At the HSE06 level, Bi1 Cs3 O8 V2 [P-3m1] shows a calculated E_gap of 4.7 eV.
According to HSE06, Mg1 Mn2 O8 P2 [C2] has a calculated E_gap of 4.2 eV.
At the GW (G0W0 from r2SCAN) level, barium hydroxybromide [Pnma] shows a calculated E_gap of 7.0 eV.
At the HSE06 level, F8 Fr2 Mg3 [C2/m] shows a calculated E_gap of 7.3 eV.
At the HSE06 level, F4 O2 Re1 Tl1 [P-421m] shows a calculated E_gap of 3.8 eV.
At the r2SCAN+rVV10 level, Ba2 Bi2 Sn3 [C2/m] shows a calculated E_gap of 0.0 eV.
According to HSE06, Au1 Fe1 O6 Sr2 [C2/m] has a calculated E_gap of 2.0 eV.
According to r2SCAN+rVV10, Ba2 Be1 P2 [Ibam] has a calculated E_gap of 0.7 eV.
According to HSE06, Fe1 Hf2 Pt1 Sb2 [I-42d] has a calculated E_gap of 1.7 eV.
According to r²SCAN, Mn1 N3 Zn2 [Cmc21] has a calculated E_gap of 0.4 eV.
At the HSE06 level, C4H4N4O2Zn [P21/c] shows a calculated E_gap of 6.6 eV.
At the HSE06 level, C12H8Cl4N2 [C2/c] shows a calculated E_gap of 3.7 eV.
At the HSE06 level, Cs5 F2 O4 Sb1 [Amm2] shows a calculated E_gap of 4.7 eV.
According to r²SCAN, Al1 La2 Mg1 [Imm2] has a calculated E_gap of 0.0 eV.
At the HSE06 level, Cs3 Sn1 Te3 [C2/c] shows a calculated E_gap of 1.9 eV.
According to HSE06, Br6 In2 Na1 Rb1 [R3] has a calculated E_gap of 2.1 eV.
According to HSE06, sodium iodide [Fm-3m] has a calculated E_gap of 4.8 eV. In experiments on NaI (Fm-3m), the band gap is 5.9 eV (rock salt, mostly low-temperature values).
At the HSE06 level, In1 Mn1 Sc1 Te3 [Cmcm] shows a calculated E_gap of 1.2 eV.
According to HSE06, Ca1 Cu1 O8 W2 [P-1] has a calculated E_gap of 3.6 eV.
At the HSE06 level, AgCu(SO4)2 [R-3] shows a calculated E_gap of 1.4 eV.
At the r²SCAN level, Ag2 Ge1 O6 Sc2 [C2/m] shows a calculated E_gap of 2.4 eV.
According to r2SCAN+U, F6 Li1 Mo1 Rb2 [Fm-3m] has a calculated E_gap of 4.9 eV.
According to r2SCAN+rVV10, Ag2 Cs2 S4 Zr1 [P42/mcm] has a calculated E_gap of 2.5 eV.
According to GW (G0W0 from r2SCAN), chalcopyrite ZnSiSb2 has a calculated E_gap of 1.2 eV.
At the HSE06 level, La6 Pd1 Se5 [C2/m] shows a calculated E_gap of 0.0 eV.
According to HSE06, Cs1 Nb1 O4 Sr1 [P21/m] has a calculated E_gap of 5.7 eV.
At the HSE06 level, Au1 Ba1 La1 S3 [Pnma] shows a calculated E_gap of 2.5 eV.
According to HSE06, NbOBr2Cl [C2] has a calculated E_gap of 3.1 eV.
At the HSE06 level, Th3P4-type La3S4 shows a calculated E_gap of 0.0 eV.
According to HSE06, Li3SmBi2 [P-3m1] (remark: 4f levels left out) has a calculated E_gap of 0.0 eV.
According to HSE06, Cl6 Cs1 K3 Rb2 [C2/m] has a calculated E_gap of 6.4 eV.
According to HSE06, Ba2LuSbO6 [Fm-3m] has a calculated E_gap of 5.4 eV.